Computed values

Calculations on aluminum on gallium's site with extra fluorine near the interface of amorphous SiO$_2$ on amorphous InGaZnO$_4$, model 2 (4.1 Å into the amorphous InGaZnO4 from interface 1) with HSE06 hybrid DFT (remark: one site in one model; a metastable level; the glass itself may hold the carrier; includes a wider rearrangement of the stack; involves a charge at which the stack's own anions bond to each other; this method missed its lab check) yield a +1/0 CTL referenced to the VBM of amorphous InGaZnO$_4$ of 1.75 eV.